DFT results

GGA-PBEsol run on AlScAs2 (P-4m2) (remark: without LO-TO splitting) finished: highest-frequency Γ mode without LO–TO splitting = 333 1/cm